{"compound": "Ge₂TeSe", "space_group": "No. 8", "method": "HSE06 hybrid DFT", "calculated band gap [eV]": 0.90}
{"compound": "calcium manganese zinc phosphide CaMnZnP₂", "space_group": "No. 156", "method": "r2SCAN meta-GGA", "largest atomic moment [μB]": 3.88, "magnetisation [T]": 0.00, "lead of parallel spins over the best other order [meV per magnetic atom]": -204}
{"compound": "yttrium vanadium germanide YVGe₃", "space_group": "No. 194", "method": "DFT (PBE)", "net moment [μB per atom]": 0.00}
{"compound": "barium nickel germanide BaNi₂Ge₂", "space_group": "No. 139", "method": "r2SCAN, for the best-conducting or the mean polarisation", "energy of the lowest plasmon for the best-conducting or the mean polarisation [eV]": 12.17}